r²SCAN on r²SCAN+rVV10 geometries gives reacted BuPO3H2 (split into C4H10O3P (on Hf) and H (on O)) on monoclinic HfO2(-111) hydroxylated to 2.3 bridged and 2.3 terminal OH groups/nm² (θ = 0.76 nm⁻²) (remark: other products may be lower) a change in the vacuum energy level from the adsorbate-free to the adsorbate-covered surface of -0.53 eV.